ZrO2 with the monoclinic P21/c structure, Ga acceptors on 6.25% of the cation sublattice, O-site vacancies (1.56%) providing charge compensation, clamped to the polar phase's (001) plane at +3% biaxial strain, in its own lowest orientation, one quasi-random Zr30Ga2O63 cell by HSE06 on r2SCAN+rVV10 geometries (remark: not checked against measurements; the polar phase is strongly distorted) -> energy relative to the polar orthorhombic Pca2_1 film -113.4 meV per formula unit
monoclinic (P21/c) Hf0.5Zr0.5O2 with Sr on 6.25% of the cation sites and compensating vacancies on 3.12% of the O sites, clamped to the polar phase's (111) plane at 0% biaxial strain, in its own lowest orientation, one quasi-random Hf15Zr15Sr2O62 cell by DFT-LDA (remark: not checked against measurements; the monoclinic phase is strongly distorted) -> energy relative to the polar orthorhombic Pca2_1 film 71.8 meV per formula unit